DFT results

r2SCAN+rVV10 gives BaReCl6 (R-3) a magnitude of the spin contribution to the rhenium magnetic moment in the presence of SOC of 1.77 μ_B.
r²SCAN gives Na2Ca2NpO6 (C2/m) a magnitude of the spin contribution to the neptunium magnetic moment in the presence of SOC of 0.94 μ_B and a total m_s (with SOC) of 0.95 μB per formula unit.
r2SCAN+U predicts that RbPuO3 (Pm-3m) has a magnitude of the spin contribution to the plutonium magnetic moment in the presence of SOC of 2.61 μ_B.
r²SCAN gives RhPd4Pt5 (P4/mmm) a magnitude of the spin contribution to the rhodium magnetic moment in the presence of SOC of 0.86 μ_B, a magnitude of the spin contribution to the palladium magnetic moment in the presence of SOC of 0.14 μ_B and a total m_s (with SOC) of 2.26 μB per formula unit.
r²SCAN gives HfFe4P2 (P42/mnm) a magnitude of the spin contribution to the iron magnetic moment in the presence of SOC of 2.42 μ_B and a total m_s (with SOC) of 9.21 μB per formula unit.
r2SCAN+U+rVV10 predicts that Li3Tl3MnCl8 (R-3m) has a magnitude of the spin contribution to the manganese magnetic moment in the presence of SOC of 4.51 μ_B.
r²SCAN predicts that Ni5Ir2Ga (Fmmm) has a magnitude of the spin contribution to the nickel magnetic moment in the presence of SOC of 0.56 μ_B, a magnitude of the spin contribution to the iridium magnetic moment in the presence of SOC of 0.44 μ_B and a total m_s (with SOC) of 3.47 μB per formula unit.
r²SCAN predicts that Sc4NiIr3 (I4/mmm) has a magnitude of the spin contribution to the nickel magnetic moment in the presence of SOC of 0.26 μ_B.
r2SCAN+U predicts that Ni4AmO8 (C2/m) has a magnitude of the spin contribution to the americium magnetic moment in the presence of SOC of 4.63 μ_B and a total m_s (with SOC) of 8.86 μB per formula unit.
r2SCAN+U gives SrGa2UBr8 (P2/m) a magnitude of the spin contribution to the uranium magnetic moment in the presence of SOC of 1.86 μ_B and a total m_s (with SOC) of 1.91 μB per formula unit.
r2SCAN+rVV10 gives LiYNpS4 (Imma) a magnitude of the spin contribution to the neptunium magnetic moment in the presence of SOC of 2.78 μ_B.
r²SCAN predicts that Mo2Pt9Cu (P4/mmm) has a magnitude of the spin contribution to the molybdenum magnetic moment in the presence of SOC of 0.76 μ_B.
r2SCAN+rVV10 gives NpSe2S (P21/m) a magnitude of the spin contribution to the neptunium magnetic moment in the presence of SOC of 2.84 μ_B.
r²SCAN predicts that FeIr (C2/m) has a magnitude of the spin contribution to the iron magnetic moment in the presence of SOC of 3.11 μ_B.
r²SCAN gives NbAu8 (I4/mmm) a magnitude of the spin contribution to the niobium magnetic moment in the presence of SOC of 0.00 μ_B.
r²SCAN gives SrTcTeO6 (P312) a magnitude of the spin contribution to the technetium magnetic moment in the presence of SOC of 1.68 μ_B.
r2SCAN+U predicts that Ce6WO12 (R-3) has a magnitude of the spin contribution to the cerium magnetic moment in the presence of SOC of 0.78 μ_B, a magnitude of the spin contribution to the tungsten magnetic moment in the presence of SOC of 0.43 μ_B and a total m_s (with SOC) of 5.87 μB per formula unit.
r²SCAN gives Sc2PtAl3 (P63/mmc) a magnitude of the spin contribution to the scandium magnetic moment in the presence of SOC of 0.31 μ_B and a total m_s (with SOC) of 1.02 μB per formula unit.
r2SCAN+U+rVV10 gives Pb2MnSnBr8 (P2/m) a magnitude of the spin contribution to the manganese magnetic moment in the presence of SOC of 4.56 μ_B.
r²SCAN gives NiIr2 (Pnma) a magnitude of the spin contribution to the nickel magnetic moment in the presence of SOC of 0.56 μ_B, a magnitude of the spin contribution to the iridium magnetic moment in the presence of SOC of 0.23 μ_B and a total m_s (with SOC) of 0.98 μB per formula unit.
r2SCAN+U predicts that Zn2CoTa2O8 (C2/c) has a magnitude of the spin contribution to the cobalt magnetic moment in the presence of SOC of 2.63 μ_B and a total m_s (with SOC) of 3.00 μB per formula unit.
r²SCAN gives Tl2Ag2MnO6 (C2/m) a magnitude of the spin contribution to the manganese magnetic moment in the presence of SOC of 2.54 μ_B.
r2SCAN+U predicts that Cs2UTeI5 (I4mm) has a magnitude of the spin contribution to the uranium magnetic moment in the presence of SOC of 1.61 μ_B and a magnitude of the spin contribution to the tellurium magnetic moment in the presence of SOC of 0.18 μ_B.
r2SCAN+rVV10 gives Fr2TcCl6 (Fm-3m) a magnitude of the spin contribution to the technetium magnetic moment in the presence of SOC of 2.06 μ_B.
r²SCAN gives HfNiRh2 (P4/mmm) a magnitude of the spin contribution to the nickel magnetic moment in the presence of SOC of 0.62 μ_B, a magnitude of the spin contribution to the rhodium magnetic moment in the presence of SOC of 0.27 μ_B and a total m_s (with SOC) of 0.94 μB per formula unit.
r²SCAN predicts that URuH5 (Immm) has a magnitude of the spin contribution to the uranium magnetic moment in the presence of SOC of 1.91 μ_B.
r²SCAN predicts that La2MnIr4As3 (P-4m2) has a magnitude of the spin contribution to the manganese magnetic moment in the presence of SOC of 3.50 μ_B.
r2SCAN+rVV10 gives Na2CuHgBr6 (P1) a magnitude of the spin contribution to the copper magnetic moment in the presence of SOC of 0.48 μ_B.
r²SCAN predicts that CsCrOsO6 (P312) has a magnitude of the spin contribution to the chromium magnetic moment in the presence of SOC of 1.97 μ_B.
r2SCAN+U predicts that AgPbPuO5 (C2/c) has a magnitude of the spin contribution to the plutonium magnetic moment in the presence of SOC of 1.04 μ_B.
r²SCAN gives LiSr4Tl3 (R-3m) a magnitude of the spin contribution to the lithium magnetic moment in the presence of SOC of 0.14 μ_B, a magnitude of the spin contribution to the thallium magnetic moment in the presence of SOC of 0.12 μ_B and a total m_s (with SOC) of 0.06 μB per formula unit.
r2SCAN+rVV10 gives TlCrP2Se7 (C2) a magnitude of the spin contribution to the chromium magnetic moment in the presence of SOC of 2.84 μ_B.